[a photodiode's simulation (drift-diffusion, with HSE06's gap and carriers and r²SCAN+rVV10's spectrum)] Te2Se (C2), wavelength: 940, thickness: 600, diameter: 5, bias: 1.2, gap: HSE06, bands: hse06: photodiode f_3dB = 54.36 GHz, quantum efficiency under 940 nm illumination = 100 %, bandwidth-efficiency product = 54.26 GHz, saturation current density J_sat = 17940.3 A/cm²
[a photodiode's simulation (drift-diffusion, with HSE06's gap and AMSET on r²SCAN's bands)] SrAl4C2N2 (P42/m, #84), wavelength: 405, thickness: 400, diameter: 20, bias: 0.8, gap: HSE06, bands: semilocal: photodiode f_3dB = 16.90 GHz, quantum efficiency under 405 nm illumination = 33 %, bandwidth-efficiency product = 5.53 GHz, saturation current density J_sat = 5254.2 A/cm²